Computed values

With r2SCAN+SOC, we obtain for Ge-site Sb in cubic Cu₇Ge (space group Fm3̄m, No. 225) (1 of 4 replaced) (remark: doubtful) a DOS within ~0.4 eV of EF of 0.297 states/eV per atom.
With MVS, we obtain for Ge-site Sb in tetragonal Mg₂AgGeTe₄ (space group I4̄2m, No. 121) (1 of 5 replaced) a DOS within ~0.4 eV of EF of 0.255 states/eV per atom.
With r2SCAN, we obtain for a neutral Pt monovacancy in orthorhombic VRuCoPt (space group Pmmm, No. 47) (32-atom supercell) a DOS within ~0.4 eV of EF of 0.837 states/eV per atom.
With LDA, we obtain for VMo2NbSe8 (space group P-6m2) (remark: doubtful) a DOS within ~0.4 eV of EF of 0.392 states/eV per atom and a spin polarization ratio near the Fermi energy of -4.60 %.
Calculations on Ca-site Mg (13-fold site) in tetragonal Ca₄In₂O (space group I4₁/amd, No. 141) (1 of 16 replaced) with optB88-vdW yield a DOS within ~0.4 eV of EF of 0.313 states/eV per atom.
With r2SCAN+SOC, we obtain for the neutral Hf self-interstitial in orthorhombic SrHf₂N₃ (space group Immm, No. 71) (30-atom supercell) a DOS within ~0.4 eV of EF of 0.256 states/eV per atom.
With r2SCAN+rVV10, we obtain for tetragonal Zr₄RuRh (space group P4/mmm, No. 123) a DOS within ~0.4 eV of EF of 0.817 states/eV per atom.
Calculations on hexagonal zirconium(II) oxide with HISS yield a DOS within ~0.4 eV of EF of 0.019 states/eV per atom.
Calculations on tetragonal Pt₉Pd₂Au (space group P4/mmm, No. 123) with rSCAN yield a DOS within ~0.4 eV of EF of 1.413 states/eV per atom.
Calculations on a neutral Cu antisite on the Ag site (next to 9 Ag and 3 Cu) in trigonal Ag₈Cu (space group P3̄1m, No. 162) (27-atom supercell) with PBEsol (remark: doubtful) yield a DOS within ~0.4 eV of EF of 0.291 states/eV per atom.
With r2SCAN, we obtain for Hf-site Sc in tetragonal HfCoGe₂ (space group P4/nmm, No. 129) (1 of 8 replaced) a DOS within ~0.4 eV of EF of 0.467 states/eV per atom.
With rev-vdW-DF2, we obtain for the neutral Ga self-interstitial in tetragonal BaAuZn₂Ga (space group I4mm, No. 107) (25-atom supercell) a DOS within ~0.4 eV of EF of 0.430 states/eV per atom.